Computed values

[Boltzmann equation in PET-MAD, on a structure that the potential relaxed and DFT didn't] Mg2SnO4 (Fd-3m), temperature: 300: average κL at 300 K (MLIP, BTE) = 24.03 W/(m K), lattice thermal conductivity along the most conductive direction at 300 K from the Boltzmann transport equation with a machine-learned potential = 24.03 W/(m K), lowest principal lattice thermal conductivity (LTC) at 300 K from a phonon BTE calculation with a machine learning potential (MLP) = 24.03 W/(m K), κL anisotropy (max/min) at 300 K from the phonon BTE with an ML potential = 1.00, MLIP-BTE average κ_lat at 300 K with no isotope scattering = 25.08 W/(m K), mode-averaged relative phonon linewidth ⟨Γ/ω⟩ (MLFF + BTE, 300 K) = 1.22 %
[r²SCAN+rVV10] SrPtH4 (C2/c): crystal density = 6.63 g/cm3, E_hull (compound itself excluded from the hull) = -29 meV/atom, cohesive energy (E_coh) = 3.53 eV/atom
[r2SCAN] Cd2SbAs (P21/c), temperature: 600, carriers: holes, doping: 19: p-type power factor anisotropy at 600 K (AMSET, best-axis peak over worst-axis value at the same doping) = 3.2, dimensionless figure of merit at 600 K, optimized over hole concentration, for an assumed phonon thermal conductivity = 0.59, valence-band deformation potential = 1.5 eV, ion-clamped dielectric constant passed to AMSET = 19.6
[HSE06] wurtzite aluminum arsenide: E_form = -0.6 eV/atom [measured: AlAs (F-43m): formation enthalpy -28 kcal/mol]